- In-Ga-Zn oxide (amorphous, 10:1:1 metal atomic ratio), Zn atom (bonded to 4 O; 3.73 Å from the defect) at interstitial H (charge -1; as a hydroxyl; nearest metals In at 2.6 Å, In at 2.6 Å, In at 2.6 Å, In at 2.7 Å and In at 3.4 Å): LAK on r2SCAN geometries (remark: such values missed their lab check; a learned potential made the glass; it may ionize in a larger cell; metals trap two of the electrons, and in HSE06 such forms are almost never as stable as charge +1; the sign means little, as η is near 1) quadrupole coupling C_Q of ⁶⁷Zn 20.7 MHz
- bare Co(0001), C atom (in C5MoO5; bonded to O and Mo, and to 3 Co of the surface; one of 2 alike) of reacted Mo(CO)6 (split into C5MoO5 (on Co) and CO (on Co)), coverage 1.19 per nm²: PBEsol ΔSCF on r2SCAN+rVV10 geometries (remark: not checked against measurements; other products may be lower) core-level C 1s binding-energy shift (relative to C bonded to O and Mo in gaseous hexacarbonylmolybdenum, after adding the adsorbate-free surface's work function) -2.97 eV
- InGaZnO4 in the amorphous state, reaction Ga-O + H2 → Ga-H + H-O of one molecule with one Ga-O bond, averaged over 3 representative bonds: PBE0-D3(BJ) on r2SCAN+rVV10 geometries (remark: the same calculation in r2SCAN+rVV10 missed its lab check on reaction energies; a learned potential made the glass; the search is unsure in glasses with a metal; reducing the cations instead may be far more favourable; at some sites the attacked bond doesn't fully break) reaction energy (from the free gas and the empty glass, negative if favourable) 0.85 eV
- amorphous indium gallium oxide with an atomic In:Ga ratio of 1:5, O atom (bonded to 1 In and 2 Ga at 1.85 to 2.13 Å) (the 2nd highest in coupling of 3 such), melt-quench model no. 2, without defects: r2SCAN (remark: such values missed their lab check; a learned potential made the glass) quadrupole coupling C_Q of ¹⁷O 5.74 MHz, field-gradient asymmetry η 0.70